DFT results

Formula & Symmetry & System & Theory & Result \\
\hline
Ga5AlP3Sb3 & R3 & - & PET-OMat-S (machine-learned potential) & B0 56 GPa \\
Ni5PtFeMn & Pmmm, #47 & - & DFT (PBE) & a-axis length 3.610 Å; b lattice parameter 5.134 Å; lattice constant c 5.158 Å; mass per unit volume 10.41 g/cm^3; mean distance to the closest neighbouring atom 2.513 Å \\
ordered NbAs0.25P0.75 & Cm, #8 & +1.6% biaxial strain in the (100) plane & DFT (PBE) & strain energy 8.619 meV/atom; average of the two in-plane principal stresses (tension taken as positive) 5.421 GPa \\
NiBa2B6O12 & R-3, #148 & - & PET-OMat-S (machine-learned potential) & modulus of rigidity (Hill average) 35.02 GPa; Hill Young's modulus EH 88.38 GPa; C11 167.6 GPa; C12 40.57 GPa; C13 29.17 GPa; C33 72.19 GPa \\
SbNiSe3 & C2/m, #12 & at 4.5 GPa & r²SCAN+rVV10 & computed Eg 0.0 eV \\
CuNiMg2 & P6_3mc, #186 & - & DFT (PBE) & E_form -0.1 eV per atom \\
CsSb2Se4 & P-1 & +1% biaxial strain in the (001) plane & DFT (PBEsol) & computed Eg 0.9 eV \\
ordered NiSi0.25Ge0.75 & Pm, #6 & -2.4% biaxial strain in the (100) plane, other dimensions held & SCAN & DOS near EF (about ±0.2 eV) 0.242 states/eV per atom \\